Simulation summary

According to vdW-DF, LuCd₈S₉ (R3m, rhombohedral) (far pair) has a theoretical maximum gap around the Fermi energy of 1.583 eV and a theoretical gap between the highest occupied and lowest unoccupied levels of 0.000 eV.
In experiments on undoped Cu2ZnSiSe4 (wurtz-stannite, Pmn21), the band gap is 2.2 eV (indirect, E parallel to c, extrapolated to 0 K). According to DD-r2SCANH, As_Cu in copper zinc silicon selenide (Pmn2₁, orthorhombic) (1 in 8) has a theoretical maximum gap around the Fermi energy of 1.596 eV and a theoretical gap between the highest occupied and lowest unoccupied levels of 1.596 eV.